First-principles data

r2SCAN+rVV10 predicts that the (0001) surface of RbTh₂P₃ in P3̄m1 has an ionization potential of 1.7 eV. r2SCAN+rVV10 gives the (100) surface of La3CoC4 in C2/m (no spin) a surface energy of 1.3 J/m2. r2SCAN+rVV10 predicts that MgZnGa₂Al₂Te₂Se₆ in P1 has a bulk modulus of 41 GPa. the study of a defect (r2SCAN, against HSE06's band edges, with one trapped carrier's self-interaction removed) predicts that the Na_Sr defect in Sr₃B₂N₄ in Cmmm has a defect's formation energy in mid-gap, under the growth that favours it of 1.31 eV.